compound, symmetry, case, method, remark, result
SrCu2SiS4, I-42m, -, N12, -, hole conductivity effective mass (directional harmonic mean) 0.793 m_e
CsBiSTe, R3m, -, PBEsol, doubtful, hole conductivity effective mass (directional harmonic mean) 0.616 m_e
ordered K₀.₅Na₀.₅Li₂AgI₄, Cm, -, r2SCAN, -, hole conductivity effective mass (directional harmonic mean) 1.875 m_e; VRH shear modulus G 2.51 GPa; Hill-averaged Young's modulus 7.12 GPa; Γ-point frequency of the computational cell's topmost phonon branch 311.4 1/cm; νH 0.420; longitudinal wave speed cL in a polycrystal 2.234 km s⁻¹
CaBiSbO₄, Cm, -, r2SCAN, -, hole conductivity effective mass (directional harmonic mean) 1.945 m_e; VRH shear modulus G 27.24 GPa; Hill-averaged Young's modulus 68.38 GPa; Γ-point frequency of the computational cell's topmost phonon branch 555.2 1/cm; enthalpy of mixing ΔH_mix from the C2/m end members CaBi₂O₄ and CaSb₂O₄ 8.279 meV per atom; νH 0.255
CaSn₂S₃, I4/mmm, -, r2SCAN+SOC, -, hole conductivity effective mass (directional harmonic mean) 0.078 m_e
ZrHgS₂, R-3m, -, SG4, doubtful: the gap is so narrow that the bands may be inverted, hole conductivity effective mass (directional harmonic mean) 0.800 m_e
In₆TaVO₈, Pmm2, -, r2SCAN, -, hole conductivity effective mass (directional harmonic mean) 0.512 m_e
VSeSH, Pm, -, r2SCAN+rVV10, -, hole conductivity effective mass (directional harmonic mean) 1.849 m_e; median optical transition energy 3.583 eV
Rb₂PdCl₃I, Amm2, -, rVV10, doubtful, hole conductivity effective mass (directional harmonic mean) 2.042 m_e
Ag₂HgBr₄, I-4, -, r2SCAN, -, hole conductivity effective mass (directional harmonic mean) 0.794 m_e; VRH shear modulus G 3.13 GPa; Hill-averaged Young's modulus 8.73 GPa; c11 16.98 GPa; c12 14.36 GPa; c13 12.18 GPa
AgAs₂, P2₁/c, -, PBEsol, -, hole conductivity effective mass (directional harmonic mean) 0.340 m_e; VRH shear modulus G 21.43 GPa; Hill-averaged Young's modulus 57.59 GPa; νH 0.344; longitudinal wave speed cL in a polycrystal 3.735 km s⁻¹
V₂CdCl₆, C2/m, -, rVV10, not the ground state; doubtful, hole conductivity effective mass (directional harmonic mean) 5.305 m_e
LiCu₃Cl₄, I-42m, -, r2SCAN, -, hole conductivity effective mass (directional harmonic mean) 1.616 m_e; median optical transition energy 8.783 eV
ZrPt4S5Se5, Cm, "sheet, 2 layers", rVV10, -, hole conductivity effective mass (directional harmonic mean) 0.696 m_e
Sc₂AlN₃, I4/mmm, -, r2SCAN, -, hole conductivity effective mass (directional harmonic mean) 0.357 m_e; VRH shear modulus G 170.5 GPa; Hill-averaged Young's modulus 406.0 GPa; c11 455.1 GPa; c12 56.72 GPa; c13 134.9 GPa
Pb₂CdS₂Se, P1, -, optB88-vdW, doubtful, hole conductivity effective mass (directional harmonic mean) 0.478 m_e
ordered PbCd₃Se₂Te₁.₅S₀.₅, Fmm2, -, PBEsol, doubtful, hole conductivity effective mass (directional harmonic mean) 1.045 m_e
ordered MoSe₁.₈Te₀.₂, Cm, -, LDA, -, hole conductivity effective mass (directional harmonic mean) 0.989 m_e
ordered ZnS₀.₄Te₀.₆, I-4m2, -, r2SCAN, -, hole conductivity effective mass (directional harmonic mean) 0.296 m_e
ZnAs₂F₁₂, P-1, -, rVV10, doubtful, hole conductivity effective mass (directional harmonic mean) 4.926 m_e
Sr5N2Se2, C2/m, -, PBEsol, -, hole conductivity effective mass (directional harmonic mean) 1.460 m_e; VRH shear modulus G 22.88 GPa; Hill-averaged Young's modulus 59.24 GPa; νH 0.294; longitudinal wave speed cL in a polycrystal 4.178 km s⁻¹
HfS₂Br₂, C2/m, -, SCAN+rVV10, -, hole conductivity effective mass (directional harmonic mean) 2.357 m_e
PbAt₂, P6₃mc, "free-standing 2D crystal, 4-layer stack", r2SCAN+rVV10, doubtful, hole conductivity effective mass (directional harmonic mean) 4.667 m_e
Y₄N₂S₂Se, C2/m, -, PBEsol, -, hole conductivity effective mass (directional harmonic mean) 0.614 m_e; VRH shear modulus G 44.67 GPa; Hill-averaged Young's modulus 113.3 GPa; νH 0.268; longitudinal wave speed cL in a polycrystal 5.542 km s⁻¹